Relaxed structures from a DFT study of Zn on Cd's site at the I2 stacking fault on (0001) in CdSe (P63mc)

They can include metastable forms, forms that only their symmetry keeps from distorting, and reference structures, such as a clean host or a free molecule. Many lattices were held, and may come from another functional. Learned potentials proposed many of the starting structures, and made any amorphous part.

A periodic cell with the fault and a point defect at one site (95 Cd, 96 Se and 1 Zn atoms), relaxed in r2SCAN:
192
Lattice="13.0401 -7.5287 0 0 15.0574 0 -2.1733 -1.2548 28.355" pbc="T T T"
Cd 6.523 -3.766 0.001
Cd 10.868 -3.765 0.002
Cd 4.347 -0.001 0
Cd 8.697 -0.001 0
Cd 2.175 3.762 0
Cd 6.523 3.764 0.001
Cd 10.87 3.762 0.005
Cd 0.001 7.529 0.001
Cd 4.35 7.529 0
Cd 8.695 7.529 0.005
Cd 2.175 11.292 0.002
Se 6.523 -3.768 2.668
Se 10.866 -3.766 2.669
Se 0.002 -0.001 2.662
Se 4.348 -0.002 2.665
Se 8.695 -0.002 2.665
Se 2.174 3.763 2.665
Se 6.522 3.763 2.666
Se 10.87 3.762 2.671
Se 0 7.529 2.667
Se 4.349 7.527 2.665
Se 8.696 7.529 2.671
Se 2.174 11.29 2.669
Cd 4.348 -2.512 3.549
Cd 2.174 1.253 3.547
Cd 6.522 1.253 3.547
Cd 0.001 5.018 3.548
Cd 4.348 5.018 3.547
Cd 10.872 -6.276 3.554
Cd 8.693 -2.509 3.553
Cd 10.866 1.252 3.555
Cd 8.695 5.018 3.55
Cd 2.176 8.78 3.554
Cd 6.52 8.78 3.555
Cd 0.003 12.55 3.554
Se 10.877 -6.276 6.22
Se 4.349 -2.51 6.215
Se 8.693 -2.503 6.22
Se 2.177 1.255 6.212
Se 6.52 1.255 6.212
Se 10.861 1.252 6.221
Se 0.003 5.018 6.214
Se 4.349 5.017 6.212
Se 8.695 5.018 6.216
Se 2.181 8.777 6.22
Se 6.516 8.777 6.221
Se 0.005 12.555 6.22
Cd 6.522 -3.768 7.095
Cd 10.866 -3.763 7.094
Cd 0.012 0.005 7.12
Cd 4.349 0.001 7.097
Cd 8.685 0.005 7.12
Cd 2.177 3.763 7.097
Cd 6.52 3.762 7.098
Cd 10.872 3.765 7.095
Cd -0.001 7.529 7.095
Cd 4.348 7.516 7.121
Cd 8.698 7.53 7.094
Cd 2.175 11.289 7.094
Se 6.519 -3.775 9.76
Se 10.859 -3.758 9.759
Se 0.028 0.016 9.788
Se 4.347 -0.003 9.762
Se 8.667 0.015 9.788
Se 2.171 3.766 9.762
Se 6.523 3.765 9.763
Se 10.875 3.77 9.76
Se -0.009 7.533 9.76
Se 4.346 7.497 9.789
Se 8.703 7.533 9.76
Se 2.174 11.283 9.76
Cd 10.875 -6.269 10.641
Cd 4.347 -2.516 10.632
Cd 8.685 -2.506 10.641
Cd 10.858 1.26 10.641
Cd -0.005 5.022 10.632
Cd 8.699 5.022 10.632
Cd 2.173 8.773 10.641
Cd 6.52 8.773 10.641
Cd 0.009 12.552 10.641
Cd 2.203 1.271 10.683
Cd 6.492 1.271 10.683
Cd 4.347 4.985 10.684
Se 10.894 -6.258 13.304
Se 4.346 -2.515 13.294
Se 8.665 -2.492 13.304
Se 10.837 1.27 13.304
Se -0.006 5.022 13.294
Se 8.697 5.023 13.294
Se 2.173 8.752 13.305
Se 6.517 8.752 13.305
Se 0.026 12.566 13.304
Se 2.311 1.335 13.355
Se 6.38 1.335 13.355
Se 4.346 4.859 13.355
Cd 8.692 -5.019 14.168
Cd 2.2 -1.21 14.172
Cd 6.492 -1.21 14.172
Cd 10.857 -1.249 14.169
Cd 0.052 2.511 14.172
Zn 4.346 2.509 14.171
Cd 8.64 2.511 14.172
Cd 2.198 6.227 14.172
Cd 6.494 6.228 14.173
Cd 10.875 6.28 14.169
Cd -0.002 10.039 14.168
Cd 4.345 10.028 14.169
Se 4.344 2.51 16.659
Se 8.691 -5.017 16.832
Se 10.866 -1.254 16.832
Se 2.171 -1.248 16.834
Se 6.518 -1.248 16.834
Se 0.002 2.509 16.834
Se 8.687 2.509 16.834
Se 2.175 6.273 16.834
Se 6.513 6.273 16.835
Se 10.863 6.275 16.833
Se -0.003 10.04 16.832
Se 4.344 10.042 16.832
Cd 6.517 -3.76 17.714
Cd 10.867 -3.763 17.714
Cd -0.005 0 17.718
Cd 4.345 0.037 17.672
Cd 8.694 0 17.718
Cd 2.202 3.748 17.672
Cd 6.486 3.748 17.672
Cd 10.862 3.766 17.714
Cd 0 7.529 17.715
Cd 4.345 7.534 17.718
Cd 8.689 7.529 17.715
Cd 2.172 11.297 17.714
Se 4.344 0.016 20.344
Se 2.184 3.758 20.344
Se 6.505 3.758 20.344
Se 6.518 -3.761 20.379
Se 10.867 -3.764 20.379
Se -0.003 0 20.381
Se 8.692 0.001 20.381
Se 10.862 3.765 20.379
Se 0 7.529 20.379
Se 4.345 7.531 20.381
Se 8.689 7.529 20.379
Se 2.171 11.296 20.379
Cd 2.181 -1.246 21.248
Cd 6.508 -1.246 21.248
Cd 0.009 2.515 21.248
Cd 8.68 2.515 21.248
Cd 2.173 6.263 21.248
Cd 6.516 6.263 21.248
Cd 8.691 -5.018 21.261
Cd 10.866 -1.255 21.262
Cd 4.345 2.511 21.267
Cd 10.863 6.274 21.263
Cd -0.002 10.04 21.261
Cd 4.345 10.041 21.263
Se 8.693 -5.019 23.926
Se 2.177 -1.254 23.916
Se 6.517 -1.253 23.916
Se 10.866 -1.254 23.927
Se 0.003 2.512 23.916
Se 4.347 2.51 23.927
Se 8.69 2.512 23.916
Se 2.173 6.27 23.916
Se 6.52 6.27 23.916
Se 10.867 6.274 23.927
Se 0 10.038 23.926
Se 4.347 10.037 23.927
Cd 6.52 -3.761 24.806
Cd 10.869 -3.765 24.806
Cd 0.004 0.002 24.8
Cd 4.347 -0.001 24.809
Cd 8.69 0.003 24.802
Cd 2.172 3.765 24.809
Cd 6.521 3.765 24.811
Cd 10.864 3.763 24.806
Cd 0.002 7.527 24.806
Cd 4.347 7.524 24.802
Cd 8.69 7.528 24.806
Cd 2.173 11.295 24.807
Se 6.522 -3.765 27.472
Se 10.869 -3.765 27.472
Se 0.003 -0.001 27.467
Se 4.349 -0.001 27.473
Se 8.695 0 27.469
Se 2.176 3.763 27.473
Se 6.524 3.764 27.475
Se 10.868 3.762 27.472
Se 0.003 7.527 27.472
Se 4.35 7.527 27.469
Se 8.694 7.528 27.472
Se 2.175 11.292 27.473
Cd -2.171 -1.256 28.351

A periodic cell with the fault and a point defect at one site (95 Cd, 96 Se and 1 Zn atoms), relaxed in r2SCAN:
192
Lattice="13.0401 -7.5287 0 0 15.0574 0 -2.1733 -1.2548 28.355" pbc="T T T"
Cd 6.519 -3.763 0.009
Cd 10.868 -3.765 0.012
Cd 4.349 0 -0.003
Cd 8.693 0.002 0.009
Cd 2.173 3.768 -0.003
Cd 6.518 3.764 0.014
Cd 10.868 3.765 0.009
Cd 0 7.529 0.009
Cd 4.347 7.529 0.009
Cd 8.694 7.531 0.009
Cd 2.172 11.296 0.012
Se 6.513 -3.765 2.675
Se 10.868 -3.767 2.679
Se -0.006 -0.003 2.66
Se 4.348 -0.003 2.662
Se 8.688 0.003 2.675
Se 2.171 3.767 2.662
Se 6.515 3.761 2.68
Se 10.87 3.764 2.675
Se -0.003 7.523 2.675
Se 4.346 7.523 2.675
Se 8.695 7.532 2.675
Se 2.171 11.296 2.679
Cd 8.69 -2.51 3.55
Cd 2.171 1.253 3.524
Cd 8.692 5.019 3.549
Cd 2.171 8.781 3.55
Cd 10.871 -6.277 3.566
Cd 4.343 -2.504 3.566
Cd 6.512 1.251 3.567
Cd 10.865 1.254 3.558
Cd 0.003 5.014 3.566
Cd 4.339 5.014 3.567
Cd 6.518 8.782 3.558
Cd -0.001 12.554 3.566
Se 10.882 -6.286 6.233
Se 4.347 -2.492 6.233
Se 8.694 -2.512 6.215
Se 6.503 1.242 6.233
Se 2.172 1.253 6.186
Se 10.866 1.253 6.224
Se 0.016 5.009 6.233
Se 4.328 5.008 6.234
Se 8.69 5.016 6.215
Se 2.172 8.784 6.216
Se 6.519 8.782 6.224
Se -0.002 12.565 6.233
Cd 6.518 -3.763 7.101
Cd 10.869 -3.768 7.092
Cd 0.027 0.014 7.139
Cd 4.317 0.015 7.139
Cd 8.689 -0.003 7.101
Cd 2.172 3.729 7.139
Cd 6.516 3.761 7.091
Cd 10.866 3.766 7.101
Cd 0.002 7.524 7.101
Cd 4.343 7.524 7.101
Cd 8.696 7.526 7.101
Cd 2.172 11.295 7.092
Se 10.863 -3.764 9.755
Se 6.495 -3.747 9.765
Se 8.665 0.01 9.765
Se 0.14 0.079 9.81
Se 4.206 0.08 9.811
Se 2.174 3.599 9.811
Se 6.524 3.765 9.755
Se 10.892 3.781 9.765
Se 0.004 7.496 9.765
Se 4.343 7.496 9.765
Se 8.722 7.54 9.765
Se 2.174 11.287 9.756
Cd 10.92 -6.276 10.628
Cd 4.321 -2.465 10.628
Cd 8.688 -2.508 10.631
Zn 2.173 1.252 10.631
Cd 6.467 1.253 10.627
Cd 10.867 1.253 10.622
Cd 0.027 4.971 10.627
Cd 4.32 4.971 10.627
Cd 8.7 5.021 10.631
Cd 2.173 8.775 10.631
Cd 6.52 8.782 10.622
Cd 0.027 12.593 10.628
Se 2.175 1.254 13.119
Se 10.873 -6.279 13.29
Se 4.35 -2.504 13.29
Se 8.699 -2.512 13.294
Se 6.517 1.25 13.289
Se 10.869 1.254 13.286
Se 0.009 5.017 13.289
Se 4.342 5.017 13.289
Se 8.692 5.017 13.293
Se 2.175 8.787 13.294
Se 6.522 8.783 13.287
Se 0 12.553 13.29
Cd 2.175 -1.221 14.124
Cd 0.032 2.492 14.124
Cd 4.318 2.491 14.124
Cd 8.699 -5.024 14.168
Cd 6.526 -1.258 14.174
Cd 10.874 -1.256 14.167
Cd 8.692 2.505 14.167
Cd 2.176 6.278 14.174
Cd 6.517 6.272 14.167
Cd 10.865 6.271 14.174
Cd 0 10.043 14.168
Cd 4.351 10.043 14.167
Se 8.699 -5.022 16.831
Se 6.524 -1.255 16.836
Se 10.874 -1.255 16.831
Se 2.176 -1.239 16.795
Se 0.016 2.503 16.795
Se 4.336 2.503 16.794
Se 8.693 2.507 16.831
Se 2.176 6.276 16.836
Se 6.518 6.274 16.831
Se 10.867 6.274 16.836
Se 0.001 10.044 16.831
Se 4.35 10.044 16.831
Cd 6.527 -3.765 17.717
Cd 10.884 -3.772 17.698
Cd 0.005 0.002 17.707
Cd 4.346 0.003 17.707
Cd 8.699 -0.003 17.718
Cd 2.176 3.762 17.707
Cd 6.508 3.757 17.696
Cd 10.864 3.764 17.718
Cd 0.004 7.534 17.717
Cd 4.348 7.534 17.718
Cd 8.692 7.526 17.718
Cd 2.176 11.311 17.697
Se 6.524 -3.763 20.381
Se 10.874 -3.765 20.367
Se 0.003 0.002 20.373
Se 4.348 0.002 20.373
Se 8.697 0.001 20.383
Se 2.176 3.765 20.373
Se 6.517 3.763 20.366
Se 10.867 3.765 20.383
Se 0.003 7.532 20.382
Se 4.349 7.533 20.382
Se 8.693 7.529 20.383
Se 2.176 11.3 20.367
Cd 8.7 -5.016 21.259
Cd 2.176 -1.252 21.261
Cd 6.521 -1.252 21.261
Cd 10.871 -1.258 21.261
Cd 0.003 2.511 21.262
Cd 4.348 2.511 21.261
Cd 8.689 2.512 21.261
Cd 2.176 6.274 21.261
Cd 6.52 6.27 21.261
Cd 10.87 6.276 21.26
Cd 0.006 10.044 21.259
Cd 4.346 10.045 21.261
Se 8.694 -5.017 23.925
Se 2.174 -1.254 23.926
Se 6.52 -1.254 23.927
Se 10.867 -1.254 23.927
Se 0.001 2.511 23.927
Se 4.348 2.511 23.926
Se 8.691 2.511 23.927
Se 2.173 6.275 23.927
Se 6.519 6.272 23.927
Se 10.867 6.275 23.926
Se 0.001 10.039 23.925
Se 4.347 10.04 23.927
Cd 6.52 -3.763 24.813
Cd 10.866 -3.763 24.811
Cd 0 0.001 24.81
Cd 4.348 0.002 24.81
Cd 8.694 0.001 24.811
Cd 2.175 3.766 24.81
Cd 6.519 3.765 24.818
Cd 10.867 3.764 24.807
Cd 0 7.53 24.813
Cd 4.347 7.53 24.811
Cd 8.692 7.53 24.807
Cd 2.173 11.294 24.811
Se 6.521 -3.764 27.48
Se 10.864 -3.763 27.476
Se 0 0.001 27.475
Se 4.349 0.003 27.475
Se 8.693 0.001 27.478
Se 2.176 3.766 27.475
Se 6.519 3.765 27.484
Se 10.867 3.762 27.473
Se 0 7.531 27.48
Se 4.346 7.53 27.478
Se 8.69 7.532 27.473
Se 2.172 11.291 27.476
Cd 10.863 6.273 28.351

A periodic cell with the fault and a point defect at one site (95 Cd, 96 Se and 1 Zn atoms), relaxed in r2SCAN:
192
Lattice="13.0401 -7.5287 0 0 15.0574 0 -2.1733 -1.2548 28.355" pbc="T T T"
Cd 4.348 -0.001 0
Cd 8.689 0.001 -0.003
Cd 2.173 3.766 0
Cd 13.038 7.527 0.001
Se 6.52 -3.763 2.66
Se 10.868 -3.764 2.658
Se 0.001 0 2.665
Se 4.349 0.001 2.664
Se 8.694 0.001 2.663
Se 2.175 3.765 2.664
Se 6.521 3.765 2.658
Se 10.87 3.765 2.661
Se 0.001 7.528 2.66
Se 4.348 7.528 2.663
Se 8.695 7.53 2.661
Se 2.175 11.294 2.658
Cd 10.867 -6.272 3.547
Cd 4.347 -2.51 3.545
Cd 8.695 -2.51 3.544
Cd 2.175 1.255 3.547
Cd 6.521 1.258 3.548
Cd 10.869 1.255 3.545
Cd 0 5.019 3.545
Cd 4.35 5.018 3.548
Cd 8.695 5.02 3.542
Cd 2.174 8.784 3.544
Cd 6.522 8.785 3.545
Cd 0.002 12.547 3.547
Se 10.87 -6.27 6.212
Se 4.349 -2.506 6.211
Se 8.696 -2.51 6.211
Se 2.178 1.258 6.212
Se 6.523 1.261 6.214
Se 10.874 1.257 6.211
Se 0.004 5.02 6.211
Se 4.353 5.019 6.213
Se 8.699 5.023 6.208
Se 2.174 8.786 6.21
Se 6.526 8.789 6.211
Se 0.004 12.549 6.212
Cd 6.521 -3.759 7.1
Cd 10.871 -3.761 7.098
Cd 0.004 0.003 7.093
Cd 4.351 0.002 7.098
Cd 8.698 0.002 7.087
Cd 2.177 3.768 7.097
Cd 6.53 3.77 7.101
Cd 10.87 3.767 7.097
Cd 0.005 7.527 7.1
Cd 4.351 7.532 7.087
Cd 8.697 7.53 7.097
Cd 2.178 11.296 7.098
Se 6.51 -3.756 9.767
Se 10.867 -3.762 9.764
Se 0.002 0.002 9.758
Se 4.35 0.002 9.764
Se 8.696 0.001 9.752
Se 2.177 3.766 9.763
Se 6.534 3.773 9.767
Se 10.869 3.765 9.763
Se 0.002 7.516 9.766
Se 4.349 7.531 9.752
Se 8.694 7.531 9.763
Se 2.175 11.293 9.764
Cd 10.87 -6.273 10.64
Cd 8.691 -2.506 10.636
Cd 2.174 1.256 10.64
Cd 6.526 1.259 10.635
Cd 10.87 1.252 10.635
Cd 4.353 5.023 10.635
Cd 2.175 8.78 10.635
Cd 6.519 8.788 10.635
Cd 0.002 12.55 10.64
Cd 4.338 -2.502 10.663
Cd 0.002 5.008 10.662
Cd 8.706 5.027 10.663
Se 10.865 -6.271 13.304
Se 4.321 -2.493 13.33
Se 8.685 -2.503 13.299
Se 10.869 1.244 13.299
Se 2.178 1.257 13.304
Se 6.532 1.262 13.299
Se 0.002 4.989 13.33
Se 4.359 5.026 13.299
Se 8.722 5.036 13.33
Se 2.175 8.773 13.299
Se 6.512 8.79 13.299
Se 0.001 12.546 13.304
Cd 8.688 -5.015 14.172
Cd 10.868 -1.265 14.185
Cd 2.146 -1.237 14.227
Cd 6.512 -1.248 14.185
Cd 0.001 2.477 14.227
Cd 4.355 2.514 14.171
Cd 8.705 2.515 14.186
Cd 2.176 6.264 14.185
Cd 6.531 6.281 14.186
Cd 10.897 6.291 14.227
Cd 0.002 10.032 14.172
Cd 4.339 10.044 14.185
Se 8.685 -5.016 16.834
Se 10.867 -1.289 16.848
Se 6.49 -1.239 16.849
Se 4.353 2.513 16.833
Se 8.722 2.526 16.849
Se 2.172 6.239 16.848
Se 6.549 6.289 16.849
Se -0.001 10.029 16.833
Se 4.317 10.055 16.849
Se 2.034 -1.175 16.898
Se -0.001 2.349 16.898
Se 11.004 6.353 16.898
Cd 6.508 -3.759 17.716
Cd 10.887 -3.814 17.719
Zn -0.001 0 17.716
Cd 4.292 0.004 17.718
Cd 8.693 -0.001 17.715
Cd 2.151 3.714 17.719
Cd 6.529 3.769 17.715
Cd 10.898 3.808 17.719
Cd 0 7.515 17.715
Cd 4.346 7.528 17.715
Cd 8.746 7.533 17.719
Cd 2.141 11.335 17.719
Se -0.002 -0.002 20.212
Se 6.517 -3.767 20.38
Se 10.866 -3.771 20.382
Se 4.34 -0.003 20.382
Se 8.691 -0.003 20.381
Se 2.169 3.758 20.382
Se 6.518 3.761 20.38
Se 10.867 3.766 20.382
Se -0.002 7.526 20.379
Se 4.345 7.526 20.381
Se 8.696 7.526 20.382
Se 2.169 11.294 20.382
Cd 2.139 -1.239 21.22
Cd -0.002 2.471 21.221
Cd 10.897 6.29 21.221
Cd 8.691 -5.022 21.26
Cd 6.516 -1.258 21.26
Cd 10.866 -1.259 21.26
Cd 4.344 2.506 21.26
Cd 8.692 2.509 21.26
Cd 2.17 6.27 21.26
Cd 6.52 6.27 21.26
Cd -0.002 10.035 21.26
Cd 4.343 10.037 21.26
Se 8.69 -5.021 23.924
Se 6.517 -1.257 23.924
Se 10.865 -1.259 23.925
Se 2.159 -1.25 23.891
Se -0.002 2.493 23.892
Se 4.346 2.507 23.924
Se 8.693 2.508 23.924
Se 2.172 6.27 23.924
Se 6.52 6.272 23.925
Se 10.878 6.279 23.891
Se -0.002 10.034 23.924
Se 4.343 10.037 23.925
Cd 6.517 -3.766 24.808
Cd 10.874 -3.774 24.793
Cd -0.002 -0.002 24.815
Cd 4.335 -0.006 24.793
Cd 8.692 -0.002 24.807
Cd 2.163 3.755 24.792
Cd 6.519 3.762 24.807
Cd 10.867 3.773 24.792
Cd -0.001 7.525 24.808
Cd 4.345 7.526 24.807
Cd 8.703 7.522 24.792
Cd 2.169 11.302 24.792
Se 6.52 -3.765 27.472
Se 10.869 -3.767 27.46
Se -0.001 -0.001 27.474
Se 4.343 -0.003 27.46
Se 8.692 -0.001 27.472
Se 2.169 3.762 27.46
Se 6.518 3.763 27.472
Se 10.866 3.768 27.46
Se 0 7.529 27.472
Se 4.345 7.528 27.472
Se 8.696 7.526 27.46
Se 2.172 11.296 27.46
Cd 4.343 -5.018 28.349
Cd 8.696 -5.022 28.346
Cd 4.341 2.507 28.346
Cd 8.696 2.511 28.35
Cd -2.174 6.27 28.349
Cd 6.522 6.275 28.35
Cd -0.001 10.042 28.346
Cd 2.172 6.27 28.352

A periodic cell with the fault and a point defect at one site (95 Cd, 96 Se and 1 Zn atoms), relaxed in r2SCAN:
192
Lattice="13.0401 -7.5287 0 0 15.0574 0 -2.1733 -1.2548 28.355" pbc="T T T"
Se 0.015 0.009 2.625
Se 4.336 0.009 2.625
Se 2.175 3.751 2.625
Se 6.52 -3.762 2.659
Se 10.868 -3.762 2.658
Se 8.694 0.003 2.658
Se 6.522 3.767 2.658
Se 10.87 3.767 2.659
Se 0.002 7.529 2.659
Se 4.349 7.529 2.658
Se 8.697 7.531 2.659
Se 2.175 11.294 2.658
Cd 10.879 -6.276 3.527
Cd 4.346 -2.496 3.527
Cd 8.695 -2.507 3.541
Cd 2.175 1.257 3.548
Cd 6.511 1.252 3.526
Cd 10.869 1.257 3.541
Cd 0.011 5.013 3.527
Cd 4.34 5.014 3.526
Cd 8.696 5.021 3.541
Cd 2.176 8.784 3.541
Cd 6.522 8.785 3.541
Cd 0.004 12.561 3.527
Se 10.873 -6.274 6.195
Se 4.35 -2.504 6.195
Se 8.697 -2.508 6.206
Se 2.176 1.256 6.208
Se 6.52 1.254 6.194
Se 10.869 1.256 6.206
Se 0.006 5.019 6.195
Se 4.346 5.019 6.194
Se 8.694 5.02 6.206
Se 2.177 8.786 6.206
Se 6.522 8.785 6.206
Se 0.003 12.553 6.195
Cd 6.521 -3.761 7.084
Cd 10.873 -3.764 7.081
Cd 0.002 0.001 7.089
Cd 4.352 0.001 7.089
Cd 8.693 0.003 7.087
Cd 2.177 3.768 7.089
Cd 6.518 3.763 7.081
Cd 10.872 3.768 7.084
Cd 0.003 7.528 7.085
Cd 4.35 7.527 7.087
Cd 8.699 7.532 7.084
Cd 2.176 11.299 7.081
Se 10.867 -3.764 9.748
Se 6.517 3.762 9.748
Se 2.174 11.292 9.748
Se 6.52 -3.766 9.751
Se 0 -0.001 9.754
Se 4.348 -0.001 9.754
Se 8.692 0 9.754
Se 2.173 3.765 9.754
Se 10.867 3.763 9.751
Se 0 7.529 9.751
Se 4.347 7.527 9.753
Se 8.693 7.528 9.751
Cd 10.865 -6.273 10.631
Cd 4.347 -2.512 10.632
Cd 8.693 -2.511 10.633
Cd 2.174 1.255 10.632
Cd 6.52 1.255 10.637
Cd 10.867 1.254 10.634
Cd -0.001 5.02 10.632
Cd 4.348 5.018 10.637
Cd 8.691 5.017 10.628
Cd 2.173 8.783 10.633
Cd 6.52 8.783 10.634
Cd 0.001 12.545 10.631
Se 10.866 -6.274 13.295
Se 4.35 -2.513 13.296
Se 8.693 -2.512 13.299
Se 2.175 1.255 13.296
Se 6.52 1.256 13.302
Se 10.869 1.253 13.3
Se 0 5.022 13.296
Se 4.349 5.017 13.301
Se 8.69 5.016 13.292
Se 2.173 8.782 13.299
Se 6.521 8.784 13.299
Se 0 12.545 13.295
Cd 8.695 -5.02 14.187
Cd 2.176 -1.257 14.172
Cd 6.521 -1.254 14.183
Cd 10.866 -1.257 14.184
Cd 0.001 2.512 14.172
Cd 4.346 2.508 14.189
Cd 8.697 2.509 14.183
Cd 2.176 6.272 14.183
Cd 6.522 6.275 14.183
Cd 10.864 6.271 14.17
Cd 0.001 10.038 14.187
Cd 4.346 10.036 14.183
Se 2.175 -1.258 16.835
Se 6.516 -1.253 16.848
Se 10.864 -1.261 16.849
Se -0.001 2.512 16.835
Se 8.697 2.509 16.848
Se 2.173 6.268 16.848
Se 6.522 6.276 16.848
Se 10.862 6.27 16.833
Se 4.341 10.037 16.848
Se 8.695 -5.023 16.853
Se 4.342 2.506 16.854
Se -0.001 10.04 16.853
Cd 6.517 -3.766 17.726
Cd 10.871 -3.77 17.742
Cd -0.002 -0.002 17.7
Cd 4.339 -0.005 17.742
Cd 8.692 -0.002 17.733
Cd 2.166 3.759 17.742
Cd 6.52 3.763 17.726
Cd 10.866 3.77 17.741
Cd -0.002 7.526 17.726
Cd 4.345 7.527 17.733
Cd 8.698 7.524 17.741
Cd 2.171 11.298 17.741
Se 6.521 -3.765 20.391
Se 10.884 -3.774 20.408
Se 0 -0.001 20.362
Se 4.33 -0.012 20.409
Se 8.693 -0.001 20.4
Se 2.155 3.755 20.409
Se 6.519 3.763 20.391
Se 10.865 3.783 20.408
Se -0.001 7.529 20.392
Se 4.346 7.528 20.399
Se 8.709 7.517 20.408
Se 2.174 11.312 20.408
Cd 8.696 -5.022 21.264
Cd 6.516 -1.256 21.277
Cd 10.868 -1.258 21.277
Cd 2.144 -1.24 21.315
Cd -0.001 2.476 21.316
Cd 4.343 2.507 21.264
Cd 8.694 2.512 21.277
Cd 2.17 6.27 21.277
Cd 6.523 6.273 21.277
Cd 10.895 6.29 21.314
Cd -0.001 10.041 21.264
Cd 4.345 10.041 21.277
Se 8.687 -5.015 23.927
Se 10.869 -1.288 23.942
Se 6.491 -1.24 23.941
Se 4.353 2.514 23.927
Se 8.721 2.529 23.941
Se 2.171 6.241 23.941
Se 6.55 6.289 23.941
Se 0 10.031 23.927
Se 4.32 10.057 23.941
Se 2.033 -1.174 23.987
Se 0 2.346 23.987
Se 11.005 6.354 23.985
Cd 6.512 -3.759 24.808
Cd 10.89 -3.813 24.807
Zn -0.002 -0.002 24.805
Cd 4.293 0.004 24.806
Cd 8.694 0.001 24.803
Cd 2.15 3.715 24.806
Cd 6.528 3.77 24.808
Cd 10.897 3.809 24.807
Cd 0 7.519 24.808
Cd 4.347 7.529 24.803
Cd 8.747 7.533 24.807
Cd 2.143 11.337 24.806
Se 0.001 0.001 27.301
Se 6.521 -3.763 27.471
Se 10.87 -3.766 27.47
Se 4.343 0.001 27.469
Se 8.695 0.002 27.469
Se 2.172 3.762 27.47
Se 6.52 3.766 27.471
Se 10.869 3.77 27.47
Se 0.001 7.531 27.472
Se 4.348 7.53 27.469
Se 8.699 7.53 27.47
Se 2.173 11.298 27.469
Cd 4.346 -5.016 28.349
Cd 8.695 -5.018 28.349
Cd 6.519 -1.253 28.349
Cd -2.141 -1.235 28.31
Cd 2.143 -1.236 28.309
Cd 0.001 2.474 28.309
Cd 4.346 2.51 28.349
Cd 8.695 2.513 28.35
Cd -2.172 6.274 28.35
Cd 2.173 6.273 28.349
Cd 6.523 6.276 28.35
Cd 0.001 10.041 28.349
